MoGe2 (space group Pnma), (100) surface | r²SCAN | work function 4.8 eV
manganese cobalt germanide MnCo3Ge2 (space group P-3m1, no. 164), (0001) facet | r²SCAN | work function 4.3 eV
Fe3Co intermetallic (space group P4/mmm, no. 123), (114) facet | r²SCAN | work function 4.1 eV
barium platinum arsenide BaPtAs2 (space group Cmcm, no. 63), (010) facet | r²SCAN+rVV10 | work function 4.6 eV